Computed values

## I-42d AgGaTe2(103) on P63/mmc MoS2(0001)
r2SCAN+rVV10 with HSE06 band edges results
VBO (AgGaTe₂ − MoS₂): 0.615 eV
CBO (AgGaTe₂ − MoS₂): 0.227 eV

## rhombohedral Cs₂O(10-14)/cubic SiGe(110), fit 2
r2SCAN+rVV10 with HSE06 band edges results
VBO (Cs₂O − SiGe): -0.392 eV
CBO (Cs₂O − SiGe): 0.867 eV

## Ia-3 Gd2O3(110) on Pnna GeAsSe(001)
r2SCAN+rVV10 with HSE06 band edges results
remark: 4f levels left out
VBO (Gd₂O₃ − GeAsSe): -0.494 eV
CBO (Gd₂O₃ − GeAsSe): 2.62 eV

## Pa-3 MgSe2(110) on Fm-3m CaF2(110)
r2SCAN+rVV10 with HSE06 band edges results
VBO (MgSe₂ − CaF₂): 5.17 eV
CBO (MgSe₂ − CaF₂): -1.66 eV

## cubic GaN(110)/tetragonal SnO₂(110)
r2SCAN+rVV10 with HSE06 band edges results
VBO (GaN − SnO₂): 2.21 eV
CBO (GaN − SnO₂): 2.36 eV

## cubic SrSe(100)/rhombohedral Ca₂PI(10-14)
r2SCAN+rVV10 with HSE06 band edges results
VBO (SrSe − Ca₂PI): -0.963 eV
CBO (SrSe − Ca₂PI): -0.348 eV

## cubic In₂O₃(110)/cubic Sc₂O₃(110)
r2SCAN+rVV10 with HSE06 band edges results
VBO (In₂O₃ − Sc₂O₃): 0.183 eV
CBO (In₂O₃ − Sc₂O₃): -2.90 eV

## cubic KZnF₃(100)/cubic KMgF₃(100)
r2SCAN+rVV10 with HSE06 band edges results
VBO (KZnF₃ − KMgF₃): 1.34 eV
CBO (KZnF₃ − KMgF₃): -2.08 eV

## R-3m LiCoO2(0001) on I-42d CuGaSe2(103)
r2SCAN+rVV10 with HSE06 band edges results
VBO (LiCoO₂ − CuGaSe₂): -1.26 eV
CBO (LiCoO₂ − CuGaSe₂): 1.63 eV

## monoclinic La₂SiO₅(10-1)/tetragonal K₂HgO₂(001)
r2SCAN+rVV10 with HSE06 band edges results
VBO (La₂SiO₅ − K₂HgO₂): -1.10 eV
CBO (La₂SiO₅ − K₂HgO₂): 1.86 eV

## trigonal Hf₂N₂S(01-11)/tetragonal CuInSe₂(101)
r2SCAN+rVV10 with HSE06 band edges results
VBO (Hf₂N₂S − CuInSe₂): -0.281 eV
CBO (Hf₂N₂S − CuInSe₂): 0.727 eV

## Pnna BiTaO4(010) on I41/amd TiO2(101)
r2SCAN+rVV10 with HSE06 band edges results
VBO (BiTaO₄ − TiO₂): 2.26 eV
CBO (BiTaO₄ − TiO₂): 2.89 eV

## Pca21 ZrO2(100) on Fm-3m BaSe(100)
r2SCAN+rVV10 with HSE06 band edges results
VBO (ZrO₂ − BaSe): -2.41 eV
CBO (ZrO₂ − BaSe): 0.425 eV

## P42/mnm GeO2(110) on F-43m CdS(110)
r2SCAN+rVV10 with HSE06 band edges results
VBO (GeO₂ − CdS): -2.24 eV
CBO (GeO₂ − CdS): -0.596 eV

## cubic BP(110)/cubic NaCl(110)
r2SCAN+rVV10 with HSE06 band edges results
VBO (BP − NaCl): 3.78 eV
CBO (BP − NaCl): -0.959 eV

## trigonal CaI₂(0001)/monoclinic Ga₄GeO₈(20-1)
r2SCAN+rVV10 with HSE06 band edges results
VBO (CaI₂ − Ga₄GeO₈): 2.92 eV
CBO (CaI₂ − Ga₄GeO₈): 2.95 eV